Simulation summary

## Bi7SbSe12 (space group Pm, No. 6)
r²SCAN+D3(BJ) results
volume: 28.3 Å³/atom